Computed values

When the (10-10) face of hexagonal Ti3Ir2NiGa3 (space group #189) (18.4 Å thick) is calculated with HSE, the workfunction is 4.20 eV.